Computed values

We ran optB88-vdW//rev-vdW-DF2 on the reaction SiH3N(CH3)2* → N(CH3)2* + SiH3* on Si-terminated tetragonal WSi2(112) precovered with 4.0 N(CH3)2 per nm² (cell cross-section 1.24 nm^2) (remark: the same calculation in rev-vdW-DF2 missed its lab check on clean surfaces' barriers; only an estimate, as no saddle converged; it binds differently on the clean surface) and found that its ETS(covered) − ETS(clean), both relative to the gas phase is 2.01 eV.

When the reaction Ru(acac)2(CO)2* → Ru(acac)(CO)2* + acac* on Ru(10-15) precovered with 10.6 B per nm² (1.69 nm² cell, acac: acetylacetonate) is calculated with optB88-vdW//rev-vdW-DF2 (remark: the same calculation in rev-vdW-DF2 missed its lab check on clean surfaces' barriers; the barrier may be too high, as the path starts above the reactants' lowest state; the surface itself rearranges; the search may have missed a lower arrangement of the layer; the clean surface was searched harder than the layer; DFT didn't follow the whole path; it binds differently on the clean surface; the clean surface's value is doubtful), the ETS(covered) − ETS(clean), both relative to the gas phase is 1.17 eV.

We ran optB88-vdW//rev-vdW-DF2 on the dissociation of adsorbed SiH3Cl into adsorbed SiH2Cl and adsorbed H on the Si-terminated (011) surface of IrSi (b < a < c setting) precovered with 10.2 F per nm² (cell cross-section 1.57 nm^2) (remark: the same calculation in rev-vdW-DF2 missed its lab check on clean surfaces' barriers; the layer has a lower arrangement that the search missed; the saddle has no imaginary mode on a rigid slab; the surface itself rearranges; counts from the reactant's rearranged layer; the top may be too high, as its layer is in a higher form than the reactant's; the search may have missed a lower arrangement of the layer; may include a further rebuilding of the surface; DFT didn't follow the whole path; the clean surface's value is doubtful) and found that its ETS(covered) − ETS(clean), both relative to the gas phase is 0.22 eV.

We ran r²SCAN+rVV10//rev-vdW-DF2 on the reaction (CH3)2NNH2* → N(CH3)2* + NH2* on Ir(111) precovered with 1.9 hfac per nm² (1.61 nm² cell, hfac: hexafluoroacetylacetonate) (remark: the same calculation in rev-vdW-DF2 missed its lab check on clean surfaces' barriers; the clean surface's cell may differ in width) and found that its ETS(covered) − ETS(clean), both relative to the gas phase is -0.25 eV.

When bromine-assisted abstraction H2O* + Br* → HBr* + OH* on Mo(321) precovered with 6.3 Br per nm² (cell cross-section 1.11 nm^2) is calculated with optB88-vdW//rev-vdW-DF2 (remark: the same calculation in rev-vdW-DF2 missed its lab check on clean surfaces' barriers; the saddle has no imaginary mode on a rigid slab; the saddle is mainly another motion than the bond's breaking; it binds differently on the clean surface), the ETS(covered) − ETS(clean), both relative to the gas phase is 0.91 eV.

When the reaction HCOOH* → HCOO* + H* on Rh(111) precovered with 1.3 hfac per nm² (1.57 nm² cell, hfac: hexafluoroacetylacetonate) is calculated with RPBE//rev-vdW-DF2 (remark: the clean surface's value is doubtful; the clean surface's cell may differ in width), the ETS(covered) − ETS(clean), both relative to the gas phase is 0.16 eV.

When the reaction HCl* → Cl* + H* on Ni-terminated δ-Ni2Si(100) (axes b < a < c) precovered with 2.9 PF3 per nm² (1.05 nm² cell) is calculated with RPBE//rev-vdW-DF2 (remark: the clean surface's value is doubtful), the ETS(covered) − ETS(clean), both relative to the gas phase is 0.25 eV.

When the reaction HCl* → Cl* + H* on Ru/Si-terminated CsCl-type RuSi(110) precovered with 6.2 P per nm² (cell cross-section 0.97 nm^2) is calculated with r²SCAN+rVV10//rev-vdW-DF2 (remark: the same calculation in rev-vdW-DF2 missed its lab check on clean surfaces' barriers; it binds differently on the clean surface), the ETS(covered) − ETS(clean), both relative to the gas phase is 0.25 eV.

When scission of SiH3N(CH3)2* into N(CH3)2* and SiH3* on Si-terminated TiSi2 (111) in the C54 structure, precovered with 17.6 Ti atoms per nm² (cell cross-section 1.36 nm^2) is calculated with r²SCAN+rVV10//rev-vdW-DF2 (remark: the same calculation in rev-vdW-DF2 missed its lab check on clean surfaces' barriers; the program warned about an electronic state; the clean surface's value is doubtful), the ETS(covered) − ETS(clean), both relative to the gas phase is -1.91 eV.

We ran optB88-vdW//rev-vdW-DF2 on the reaction Sc(MeCp)3* → Sc(MeCp)2* + (MeCp)* on Al/Sc-terminated Al3Sc(111) precovered with 3.4 C2H5 per nm² (2.03 nm² cell) (remark: the same calculation in rev-vdW-DF2 missed its lab check on clean surfaces' barriers; the barrier may be too high, as the path starts above the reactants' lowest state; only an estimate, as no saddle converged; the clean surface's value is doubtful) and found that its ETS(covered) − ETS(clean), both relative to the gas phase is 1.20 eV.

When the reaction Mo((CH3)3CN)2(N(CH3)2)2* → Mo((CH3)3CN)(N(CH3)2)2* + (CH3)3CN* on Si-terminated tetragonal MoSi2(112) precovered with 3.6 I per nm² (1.65 nm² cell) is calculated with rev-vdW-DF2 (remark: this method missed its lab check on clean surfaces' barriers; the surface itself rearranges; the clean surface was searched harder than the layer; it binds differently on the clean surface; the clean surface's value is doubtful), the ETS(covered) − ETS(clean), both relative to the gas phase is 1.01 eV.

When SiH2Cl2* → SiHCl2* + H* on Si-terminated PtSi(011) (b < a < c) with 15.8 Si nm⁻² preadsorbed (cell cross-section 1.58 nm^2) is calculated with RPBE//rev-vdW-DF2 (remark: the search may have missed a lower arrangement of the layer; it binds differently on the clean surface), the ETS(covered) − ETS(clean), both relative to the gas phase is 0.34 eV.